formula	case	functional	remark	log10(k/s⁻¹) from the adsorbed state at 800 °C	log10(k/s⁻¹) from the adsorbed state at 1000 °C
biaxially strained H-covered Si(001)-(2×1), ε = +1.5%	reaction Ge2H6(g) + H* → GeH3* + GeH4(g) (exchange with a surface group; the molecule's Ge atom gives one of its own H atoms to the leaving group, and takes the surface's) at a surface Si atom, 2.44 nm² cell	transition-state theory on ωB97M-V//r²SCAN+rVV10 with a CCSD(T) cluster correction	not checked against measurements	5.4	6.8